Simulation summary

[r²SCAN] zinc-blende GaP (F-43m), Cd on Ga's site next to O on P's site, charge 0 (remark: such values missed their lab check, which had only other elements; one k-point can split like atoms by about 0.3 eV): average change in gallium 2p binding energy from its perfect-crystal value for 3 atoms 2.7 Å from the defect center (initial-state approximation) = 0.78 eV, average change in phosphorus 2p binding energy from its perfect-crystal value for 3 atoms 3.2 Å from the defect center (initial-state approximation) = -0.39 eV, average change in phosphorus 2p binding energy from its perfect-crystal value for 5 atoms 3.9 Å from the defect center (initial-state approximation) = 0.10 eV, average change in gallium 2p binding energy from its perfect-crystal value for 2 atoms 4.1 Å from the defect center (initial-state approximation) = -0.17 eV, average change in phosphorus 2p binding energy from its perfect-crystal value for 3 atoms 4.6 Å from the defect center (initial-state approximation) = 0.08 eV
[r²SCAN] β-gallium(III) oxide (C2/m), Ca substitutional on Ga next to a Ge substitutional on Ga, Ga site (6 × O, 1.94–2.07 Å) + Ga site (4 × O, 1.84–1.87 Å), q = 0 (remark: such values missed their lab check, which had only other elements): initial-state Ga 2p core-level binding-energy shift relative to the perfect crystal (single atom 2.8 Å from the defect center, lower value of the 2 inequivalent sites at that distance) = -0.07 eV, Ga 2p BE shift vs. defect-free bulk in the initial-state approximation (single atom 2.8 Å from the defect centre, higher-valued of 2 environments at this distance) = 0.15 eV, initial-state Ga 2p BE shift vs. pristine bulk (one atom, 4.1 Å from defect center) = 0.27 eV, initial-state Ga 2p BE shift vs. pristine bulk (one atom, 4.2 Å from defect center) = -0.25 eV